DFT results

CF3* dissociation to CF2* + F* at the (211) surface of rhodium; optB88-vdW//rev-vdW-DF2 (remark: the same calculation in rev-vdW-DF2 missed its lab check); forward barrier Ea,fwd, referenced to the adsorbed reactant: 0.20 eV
CH2C adsorbed on N-terminated ε-TaN(10-11); RPBE//rev-vdW-DF2 (remark: the same calculation in rev-vdW-DF2 missed its lab check); formation energy referenced to gas-phase CH4 and H2: 1.97 eV
SiF2N(CH3)2* dissociation to N(CH3)2* + SiF2* over the Ru/Si-terminated CsCl-type RuSi(110) slab; rev-vdW-DF2 (remark: not checked against measurements); energy of reaction with all species adsorbed separately: 0.87 eV
interstitial H in a-InGaZnO4 at a reduced density of 5.24 g/cm³, 168-atom sample no. 8, Fermi level at the conduction band minimum, against ½H2; r2SCAN meta-GGA (remark: a learned potential made the glass; not checked against measurements); lowest defect formation energy over all sites, charge state +1: -1.29 eV; formation energy of the charge -1 defect at its most stable site, with only hydrides counted in the -1 state: 0.67 eV
zinc blende InAs, substitutional Ga impurity at the In site (Ga_In), neutral, 1e20 defects/cm³; HSE06 (partly with r²SCAN force constants) + T-matrix and Boltzmann transport (remark: the same calculation in r2SCAN missed its lab check); phonon thermal conductivity degradation (T = 300 K): 16 %; Δ(1/κ) at 300 K: 7.2 m K/kW
gaseous BBr2(CO), name: dibromo(carbonyl)boron; ωB97M-V//ωB97X-D3(BJ) (remark: not checked against measurements); AIE: 7.86 eV
polar orthorhombic (Pca21) HfO2, (101) film at -2% biaxial strain, uniform polarization reversal through the tetragonal structure; r²SCAN+rVV10; volume per cation site (TS): 32.81 Å³; calculated band gap Eg (at the transition state): 5.33 eV
Ni-terminated δ-Ni2Si(001) with a flat, clean surface, cut with its top layer 0.64 Å above the next (Si) layer, primitive surface cell; r2SCAN meta-GGA (remark: not checked against measurements); electron band-switching probability on reflection: 0.15
surface reaction MoH* + H* = Mo* + H2* on the (110) facet of Mo; optB88-vdW//rev-vdW-DF2 (remark: this method puts whole depositions too far uphill); energy of reaction with all species adsorbed separately: 0.81 eV
gaseous BH(OH2), name: aquahydridoboron; ωB97X-D3(BJ) (remark: a structure keeps a stray imaginary mode; the neutral has a lower form); distance from central B to ligand H: 1.231 Å; B–O distance: 1.632 Å; angle H-B-O: 96 degrees
Ge(100)-(2×1), with one H on each dimer atom, GeCl4 adsorbed, 1.28 nm² cell, gas at 10 Pa; transition-state theory on optB88-vdW//r²SCAN+rVV10 (remark: not checked against measurements); log10 of the equilibrium site occupancy (fraction of sites) by the intact molecule at 250 °C, neglecting reactions: -8.2
wurtzite GaN co-doped with Zn (16.7% of cation sites) and Ti (16.7% of cation sites), (0001) film at -2% biaxial strain, one quasi-random Ga32Zn8Ti8N48 cell; DFT (PBEsol) (remark: not checked against measurements); lattice parameter a: 3.147 Å; lattice constant c: 5.261 Å
gas-phase electron-impact dissociative ionization InH(NH2)2 + e⁻ → H⁺ + In(NH2)2 + 2e⁻; PBE0-D3(BJ)//ωB97X-D3(BJ) (remark: not checked against measurements); thermochemical threshold Eth(0 K): 16.52 eV
the gas-phase reaction W(NEt2)6 + H2O → W(NEt2)5(OH) + HNEt2; PBE0-D3(BJ) (remark: not checked against measurements); enthalpy change of the reaction at 298 K: -73.0 kJ mol⁻¹; reaction entropy change at 298 K, 1 bar: 67 J/(mol K)
monoclinic (P21/c) ZrO2 with Sn on 18.8% of the cation sites, stress-free, one quasi-random Zr26Sn6O64 cell; DFT (PBEsol) (remark: not checked against measurements); ΔE relative to the polar Pca2_1 phase: -36.7 meV per formula unit
isolated neutral Ne–Ga diatomic system, lowest electronic state found, classical scattering by the repulsive part of the potential, by centre-of-mass energy; scalar-relativistic PBE0 (remark: not checked against measurements); MTCS at 100 eV: 2.69 Å²; MTCS at 300 eV: 1.59 Å²; MTCS at 1000 eV: 0.744 Å²; MTCS at 3000 eV: 0.339 Å²
the gas-phase oxidative addition Rh(CH2CHCH2)(CO)2 + HCl → RhH(CH2CHCH2)Cl(CO)2; transition-state theory with Eckart tunneling on PBE0-D3(BJ)//ωB97X-D3(BJ) (remark: the same calculation in ωB97M-V missed its lab check on rates; may be far slower at low pressure); log10 k at 100 °C (high-pressure limit, k in cm³ molecule⁻¹ s⁻¹): -20.8; log10 k at 200 °C (high-pressure limit, k in cm³ molecule⁻¹ s⁻¹): -19.2; log10 k at 300 °C (high-pressure limit, k in cm³ molecule⁻¹ s⁻¹): -18.1; log10 k at 400 °C (high-pressure limit, k in cm³ molecule⁻¹ s⁻¹): -17.3
Cl⁺ + Si + 2e⁻ channel in the electron ionization of gas-phase SiCl; r²SCAN-D4//ωB97X-D3(BJ) (remark: not checked against measurements); thermochemical threshold Eth(0 K): 17.47 eV
Ru2Si (space group Pnma); PBEsol on rescaled r²SCAN geometries (remark: not checked against measurements); ballistic conductance per cross-sectional area of the bulk crystal for [100] transport at 300 K: 0.515 ×10¹⁵ S/m²
a-SiO2 slab with 4.1 surface OH per nm², reaction O-H* + Hf(MeCp)2Me(OMe) → O-Hf(MeCp)2Me* + MeOH (Hf(MeCp)2Me(OMe) = methoxo(methyl)bis(methylcyclopentadienyl)hafnium) at a full inhibitor layer of (dimethylamino)trimethylsilane (bound by SiMe3(NMe2) + H* → SiC3H9* + C2H7N; 2.8 per nm²), 1.45 nm² cell, gas at 10 Pa; transition-state theory on optB88-vdW//r²SCAN+rVV10 (remark: not checked against measurements; a higher saddle may lie on the way; a spectator ligand has slipped on or left its metal; one patch of a glass that a learned potential made; the slab has a lower form; with estimated vibrations); log10 of the rate constant of the reverse reaction in s⁻¹ at 250 °C: 11.4
Si(110) covered by 1 ML H (one per top Si atom), etch step I(g) → I (on its neighbour Si), with the surface's Si-Si parted (the first reaction of I• near the Si-Si chain bond of (*Si)(*SiH)2SiI), 1.25 nm² cell; transition-state theory on HSE06-D3(BJ)//r²SCAN+rVV10 with a CCSD(T) cluster correction (remark: this method missed its lab check on barriers; a barrierless path may exist; another bond may react more easily; semilocal DFT tends to lower or remove radicals' barriers; without the halogen atom's spin-orbit coupling); log10 of the reaction rate per free site (s⁻¹) from the gas at 1 Torr and 25 °C: 4.1; log10 of the reaction rate per free site (s⁻¹) from the gas at 1 Torr and 250 °C: 4.3; log10 of the reaction rate per free site (s⁻¹) from the gas at 1 Torr and 600 °C: 4.4
Al(N(CH3)2)Cp* → Al(N(CH3)2)* + Cp* on Al/Co-terminated CoAl(110) (* = adsorbed); rev-vdW-DF2; r(Al···C) of the scissile bond in the transition structure: 2.82 Å; rigid-slab imaginary frequency at the first-order saddle point, given as a positive number: 133 cm^-1; Bader charge on the adsorbate in the transition state (net): 0.08 e; ZPE correction to Ea,fwd: -0.01 eV
ferroelectric orthorhombic (Pca2_1) Hf0.5Zr0.5O2(111) sandwiched between short-circuited Ir(111) electrodes, 4 cation planes thick, ordered alloy, fcc Ir strained to fit the film, abrupt single-domain model, polarization counted from cubic fluorite; r²SCAN+rVV10 (remark: not checked against measurements); minimum principal strain of the electrode matched to the film (tensile positive): -0.8 %; principal strain ε_max of the electrode constrained to the film lattice (negative if compressive): 1.8 %
fourth transition state in the aqueous cleavage of the Si-N bond of Si(NHSiH3)2F-NHSiH3 (a cluster model of silicon nitride) by water (helped by ethylenediamine), 3 further explicit waters, etchant at 1 mol/L, associative path; at this point: Si-N breaks and H transfer; B3LYP-D4/C-PCM; Si–N distance to the leaving group: 2.147 Å; imaginary frequency magnitude: 816 cm^-1
Ru(0001), with a quarter layer of O in hcp hollows (2×2), surface Ru atom (bonded to H, O and 9 Ru; 1.1 Å below the adsorbate-free surface's top heavy atom; one of 2 alike) beside reacted BH3 (split into BH2 (on O and Ru) and H (on Ru)), coverage 0.99 per nm²; PBEsol ΔSCF on r²SCAN+rVV10 geometries (remark: its lab check passed, but had no case like this; other products may be lower); binding energy of the Ru 3d5/2 photoemission line (zero at the Fermi level, calibrated using one measured line): 279.97 eV; Ru 3d5/2 core-level shift with respect to the substrate line: -0.02 eV
Al_i in amorphous MgSiO3, charge 0, mean over cells' lowest sites; DD-PBE0 on r²SCAN geometries (remark: not checked against measurements; a learned potential made the glass; charge or spin leaves the guest in some cells; an electronic state is unsure; the glass settled further in some cells); solution energy relative to a free Al atom: -2.13 eV
reaction Co(iPr-amd)* → Co(CH3CH(CH3)NC(CH2)NCH(CH3)CH3)* + H* on Si-terminated CoSi2(111), iPr-amd: N,N'-diisopropylacetamidinate; r²SCAN+rVV10//rev-vdW-DF2 (remark: the same calculation in rev-vdW-DF2 missed its lab check); forward barrier Ea,fwd, referenced to the adsorbed reactant: 1.52 eV
hydroxyl-covered α-Al2O3(0001) surface bearing 15.3 bridging OH groups nm⁻², reaction O-H* + Hf(NEt2)4 → O-Hf(NEt2)3* + HNEt2 (first ligand exchange), 1.37 nm² cell; RPBE//r²SCAN+rVV10 (remark: r2SCAN+rVV10 missed its lab check on barriers; a higher saddle may lie on the way); activation energy from the adsorbed state: 2.18 eV; ETS relative to separated reactants: 2.87 eV; reverse barrier from the adsorbed products: 0.09 eV
a-Si3N4 with 4.3 NH2/nm² and 4.3 NH/nm², reaction Mo(CO)6 → Mo(CO)5* + CO at a full inhibitor layer of benzotriazole (bound by benzotriazole + NH2* → C6H4N3* + NH3; 3.4 per nm²), 1.16 nm² cell; ωB97M-V//r²SCAN+rVV10 (remark: not checked against measurements; its edge-sharing tetrahedra may be unusually reactive; one patch of a glass that a learned potential made; the slab has a lower form); reaction energy to the adsorbed products, relative to the separated reactants: 0.84 eV; E(separated products) − E(separated reactants): 0.95 eV
gaseous SnMe2Cl2, name: dichlorodimethyltin; ωB97X-D3(BJ); distance from central Sn to ligand C: 2.111 Å; distance from central Sn to ligand Cl: 2.323 Å; ∠C–Sn–C: 122 degrees; angle C-Sn-Cl: 107 degrees; ∠Cl–Sn–Cl: 106 degrees
gas-phase abstraction from Al(CH3)2Cl by OH to form Al(CH2)(CH3)Cl and H2O; ωB97M-V//ωB97X-D3(BJ); ΔH of reaction at 298 K: -75.7 kJ mol⁻¹; molar Gibbs energy change on reaction at 100 °C and a pressure of 1 bar: -77.8 kJ mol⁻¹; molar Gibbs energy change on reaction at 200 °C and a pressure of 1 bar: -78.9 kJ mol⁻¹; molar Gibbs energy change on reaction at 300 °C and a pressure of 1 bar: -80.0 kJ mol⁻¹; molar Gibbs energy change on reaction at 400 °C and a pressure of 1 bar: -81.2 kJ mol⁻¹
clean Pt(111) surface, MoCl5 adsorbed on a full inhibitor layer of bis(dimethylamino)dimethylsilane (bound by SiMe2(NMe2)2 → SiC6H17N2* + ½ H2; 1.2 per nm²), 1.67 nm² cell; transition-state theory on optB88-vdW//r²SCAN+rVV10 (remark: not checked against measurements; its electronic state is in doubt; with estimated vibrations); Arrhenius activation energy of molecular desorption at 400 °C: 2.98 eV; log10[k_des,mol (s⁻¹)] at 250 °C: -10.6; log10[k_des,mol (s⁻¹)] at 400 °C: -4.2; log10[k_des,mol (s⁻¹)] at 550 °C: -0.1